Computed values

With HISS, we obtain for Cl_i in amorphous InGaZnO₄ with a low mass density of 4.75 g/cm³ (at a site hosting a chloride anion at q = -1, Cl coordinated to two In (2.56 Å, 2.74 Å), EF = EC, ½Cl₂ reference) (remark: a learned potential made the glass; not checked against measurements; one site in one model) a defect formation energy, q = -1 of -2.33 eV.

Calculations on the complex formed by a vacant gallium site and nitrogen incorporated on the arsenic sublattice in gallium arsenide GaAs (charge -1, spin 1, about Cs symmetry, nucleus: N with 3 Ga at 1.92 Å, part of the defect, 4.34 Å from the atom with the most spin) with HSE06 yield a ¹⁴N isotropic hyperfine coupling constant of 0.04 MHz, a ¹⁴N dipolar HFCC A_dip (A∥ = A_iso + 2A_dip) of 0.20 MHz, an e²Qq/h (¹⁴N) of -3.54 MHz, an asymmetry parameter η of 0.03, a Voronoi atomic spin population ρ of 0.011 electrons and a p contribution to the site's PAW-sphere spin magnetisation of 0.007 electrons.